Simulation summary

| Crystal | Case | Theory | Remark | Result |
|---|---|---|---|---|
| a-SiO₂ (4.1 OH/nm²) | reaction O-H* + Hf(NMe2)4 → O-Hf(NMe2)3* + HNMe2 (Hf(NMe2)4 = tetrakis(dimethylamido)hafnium) at a full inhibitor layer of butyl(dimethylamino)dimethylsilane (bound by SiMe2(nBu)(NMe2) + H* → SiC6H15* + C2H7N; 2.1 per nm²), less one molecule per cell,, surface cell area 1.45 nm², p = 10 Pa | transition-state theory on r2SCAN+rVV10 | not checked against measurements; one patch of a glass that a learned potential made; the slab has a lower form; with estimated vibrations | kB T² d ln k_des/dT for the gaseous product at 250 °C 0.40 eV; log10(A_des / s⁻¹) for the gaseous product at 250 °C 16.8; 250 °C desorption rate constant of the gaseous product, as log10(k/s⁻¹) 13.0 |
| a-Al₂O₃ (7.2 OH/nm²) | reaction OH* + FC6H4NH2 → C6H5FN* + H2O, surface cell area 1.11 nm², p = 10 Pa | transition-state theory on optB88-vdW//r2SCAN+rVV10 | not checked against measurements; one patch of a glass that a learned potential made; the slab has a lower form | kB T² d ln k_des/dT for the gaseous product at 250 °C 0.38 eV; 250 °C desorption rate constant of the gaseous product, as log10(k/s⁻¹) 11.9 |
| β-Si₃N₄(0001) with 6.0 OH/nm² and 6.0 NH/nm² | reaction OH* + aniline → NHPh* + H2O, surface cell area 1.50 nm², p = 10 Pa | transition-state theory on HSE06-D3(BJ)//r2SCAN+rVV10 | not checked against measurements; the slab has a lower form | kB T² d ln k_des/dT for the gaseous product at 250 °C 0.36 eV; 250 °C desorption rate constant of the gaseous product, as log10(k/s⁻¹) 11.7 |
| a-MoO₃ with 4.1 OH/nm² (Mo native oxide model) | reaction OH* + H2 → H* + H2O, surface cell area 1.46 nm², p = 10 Pa | transition-state theory on ωB97M-V//r2SCAN+rVV10 | not checked against measurements; one patch of a glass that a learned potential made; other bonds change too | kB T² d ln k_des/dT for the gaseous product at 250 °C 0.77 eV; 250 °C desorption rate constant of the gaseous product, as log10(k/s⁻¹) 9.5 |
| amorphous Ta2O5 with 4.7 OH per nm² | reaction O-H* + HfCl4 → O-HfCl3* + HCl at a full inhibitor layer of acetylacetone (enol) (bound by Hacac + OH* → C5H7O2* + H2O; 3.1 per nm²), less one molecule per cell,, 1.27 nm² cell, gas at 10 Pa | transition-state theory on r2SCAN+rVV10 | not checked against measurements; one patch of a glass that a learned potential made; the slab has a lower form; with estimated vibrations | kB T² d ln k_des/dT for the gaseous product at 250 °C 0.32 eV; log10(A_des / s⁻¹) for the gaseous product at 250 °C 15.5; 250 °C desorption rate constant of the gaseous product, as log10(k/s⁻¹) 12.3 |
| hydroxylated monoclinic ZrO₂(1̄11) facet bearing 4.5 bridging OH groups per square nanometer | reaction O-H* + Ru(EtCp)(NC4H4) → O-Ru(EtCp)* + pyrrole (Ru(EtCp)(NC4H4) = (ethylcyclopentadienyl)(pyrrolyl)ruthenium), surface cell area 1.33 nm², p = 10 Pa | transition-state theory on ωB97M-V//r2SCAN+rVV10 | not checked against measurements | kB T² d ln k_des/dT for the gaseous product at 250 °C 1.07 eV; 250 °C desorption rate constant of the gaseous product, as log10(k/s⁻¹) 6.3 |
| TiN(111) slab with NH groups filling all the positions that would continue the N sublattice | reaction N-H* + MoCl5 → N-MoCl4* + HCl, surface cell area 0.93 nm², p = 10 Pa | transition-state theory on r2SCAN+rVV10 | not checked against measurements | kB T² d ln k_des/dT for the gaseous product at 250 °C 0.38 eV; log10(A_des / s⁻¹) for the gaseous product at 250 °C 16.0; 250 °C desorption rate constant of the gaseous product, as log10(k/s⁻¹) 12.3 |
| amorphous HfO2 with 6.7 OH per nm² | reaction [C4H9S]* + HfCp2Cl2 → Cl* + [C4H9S]Hf(C5H5)2Cl (HfCp2Cl2 = dichlorobis(cyclopentadienyl)hafnium) at a full inhibitor layer of butanethiol (bound by BuSH + OH* → C4H9S* + H2O; 3.3 per nm²), 1.19 nm² cell, gas at 10 Pa | transition-state theory on r2SCAN+rVV10 | not checked against measurements; one patch of a glass that a learned potential made; the separated products may be too high; with estimated vibrations | kB T² d ln k_des/dT for the gaseous product at 250 °C 0.83 eV; log10(A_des / s⁻¹) for the gaseous product at 250 °C 20.6; 250 °C desorption rate constant of the gaseous product, as log10(k/s⁻¹) 12.6 |
| a-TiO₂ (4.1 OH/nm²) | reaction OH* + EtOH → OEt* + H2O (EtOH = ethanol), surface cell area 1.46 nm², p = 10 Pa | transition-state theory on rev-vdW-DF2//r2SCAN+rVV10 | not checked against measurements; one patch of a glass that a learned potential made | kB T² d ln k_des/dT for the gaseous product at 250 °C 0.52 eV; 250 °C desorption rate constant of the gaseous product, as log10(k/s⁻¹) 11.0 |